Computed values

Calculations on monoclinic MnFeF6 (space group C2/c) with r²SCANh yield a net spin moment of 0.0 μB per atom.